Computed values

zinc(II) sulfide (space group F$\bar{4}$3m), APB on (110), one fault every 32 Å, translated parallel to the plane from the ideal position, stretched 3% perpendicular to it at constant stress, mechanical work included / r2SCAN (remark: not checked against measurements) / calculated band gap narrowing: 1.567 eV / valence band edge relative to the perfect crystal's: 1.092 eV / conduction band edge relative to the perfect crystal's: -0.476 eV
gallium(III) antimonide (space group F$\bar{4}$3m), intrinsic-type stacking fault on the (111) plane, periodic images 50 Å apart / r2SCAN (remark: not checked against measurements; a shift away from the gap comes only from the repetition) / calculated band gap narrowing: 0.013 eV / valence band edge relative to the perfect crystal's: 0.024 eV / conduction band edge relative to the perfect crystal's: 0.012 eV
indium(III) phosphide (space group F$\bar{4}$3m), intrinsic-type stacking fault on the (111) plane, 3% out-of-plane tensile strain, with work against the resulting constant stress counted in the energy, periodic array with 49 Å spacing / HSE06 on r²SCAN geometries (remark: not checked against measurements; a shift away from the gap comes only from the repetition) / calculated band gap narrowing: -0.002 eV / valence band edge relative to the perfect crystal's: 0.008 eV / conduction band edge relative to the perfect crystal's: 0.010 eV
Ge (space group P63/mmc), prismatic stacking fault on (11-20), with a shift of 1/2[1-101], repeated every 30 Å / TASK on r²SCAN geometries (remark: not checked against measurements) / calculated band gap narrowing: 0.059 eV / valence band edge relative to the perfect crystal's: 0.036 eV / conduction band edge relative to the perfect crystal's: -0.023 eV